| Formula | Space group | Case | Functional | Remark | Result |
|---|---|---|---|---|---|
| Ca1 Cu5 | P6/mmm | (10-10) surface orientation, [0001] transport direction, no grain boundaries, purely diffuse surface scattering | r²SCAN + a Boltzmann size-effect model | not checked against measurements; its bulk resistivity comes from a calculation that missed its lab check | resistivity of a 5 nm wide square wire at 295 K 14.2 μΩ-cm; resistivity of a 10 nm wide square wire at 295 K 8.82 μΩ-cm; resistivity of a 20 nm wide square wire at 295 K 6.19 μΩ-cm |
| Ni3Sb | Pmmn | (101) top surface, current in that plane and perpendicular to [010], single crystal with fully diffuse surfaces, with the a axis shorter than b | r²SCAN + a Boltzmann size-effect model | not checked against measurements; its bulk resistivity comes from a calculation that missed its lab check | resistivity of a 5 nm wide square wire at 295 K 26.2 μΩ-cm; resistivity of a 10 nm wide square wire at 295 K 18.0 μΩ-cm; resistivity of a 20 nm wide square wire at 295 K 13.9 μΩ-cm |
| Ru2 Si1 | Pnma | (101)-oriented single crystal, current in the (101) plane at 90° to [010], completely diffuse boundary scattering at the surfaces | r²SCAN + a Boltzmann size-effect model | not checked against measurements; its bulk resistivity comes from a calculation that missed its lab check | resistivity of a 5 nm wide square wire at 295 K 88.5 μΩ-cm; resistivity of a 10 nm wide square wire at 295 K 68.5 μΩ-cm; resistivity of a 20 nm wide square wire at 295 K 58.8 μΩ-cm |
| Al1 Ni2 Sc1 | Fm-3m | (111) surface orientation, [10-1] transport direction, no grain boundaries, purely diffuse surface scattering | r²SCAN + a Boltzmann size-effect model | not checked against measurements; its bulk resistivity comes from a calculation that missed its lab check | resistivity of a 5 nm wide square wire at 295 K 36.0 μΩ-cm; resistivity of a 10 nm wide square wire at 295 K 24.3 μΩ-cm; resistivity of a 20 nm wide square wire at 295 K 18.7 μΩ-cm |
| rock salt tantalum carbide | - | orientation-averaged, single crystal, diffuse surface scattering (p = 0) | r²SCAN+SOC + a Boltzmann size-effect model | not checked against measurements; its bulk resistivity comes from a calculation that missed its lab check; the phonons aren't converged | resistivity of a 5 nm wide square wire at 295 K 35.8 μΩ-cm; resistivity of a 10 nm wide square wire at 295 K 28.6 μΩ-cm; resistivity of a 20 nm wide square wire at 295 K 25.2 μΩ-cm; resistivity of a 50 nm wide square wire at 295 K 23.3 μΩ-cm |
| tantalum monoboride (TaB) | Cmcm | (011)-oriented single crystal, current in the (011) plane at 90° to [100], completely diffuse boundary scattering at the surfaces | r²SCAN + a Boltzmann size-effect model | not checked against measurements; its bulk resistivity comes from a calculation that missed its lab check | resistivity of a 5 nm wide square wire at 295 K 31.6 μΩ-cm; resistivity of a 10 nm wide square wire at 295 K 19.9 μΩ-cm; resistivity of a 20 nm wide square wire at 295 K 13.9 μΩ-cm |
| Li2RhAl | F-43m | (001) top surface, current along [110], single crystal with fully diffuse surfaces | r²SCAN + a Boltzmann size-effect model | not checked against measurements; its bulk resistivity comes from a calculation that missed its lab check | resistivity of a 5 nm wide square wire at 295 K 25.0 μΩ-cm; resistivity of a 10 nm wide square wire at 295 K 16.2 μΩ-cm; resistivity of a 20 nm wide square wire at 295 K 11.6 μΩ-cm |
| Al3 Zr4 | P6/mmm | (10-11)-oriented single crystal, current in the (10-11) plane at 90° to [-12-10], completely diffuse boundary scattering at the surfaces | r²SCAN + a Boltzmann size-effect model | not checked against measurements; its bulk resistivity comes from a calculation that missed its lab check | resistivity of a 5 nm wide square wire at 295 K 61.6 μΩ-cm; resistivity of a 10 nm wide square wire at 295 K 40.7 μΩ-cm; resistivity of a 20 nm wide square wire at 295 K 30.4 μΩ-cm |